Simulation summary

According to PET-OMat-S (machine-learned potential), Ni₇CoTi₄ (space group P2/m, monoclinic) (remark: doubtful: the cell and its end members may not have kept one structure) has a mixing energy relative to TiCo₂ and TiNi₂ in the Fd3̄m structure of -2.396 meV atom⁻¹.
According to DFT-r2SCAN, NiCoTi (space group Imma, orthorhombic) (remark: doubtful: the cell and its end members may not have kept one structure) has a mixing energy relative to TiCo₂ and TiNi₂ in the Fd3̄m structure of -31.57 meV atom⁻¹.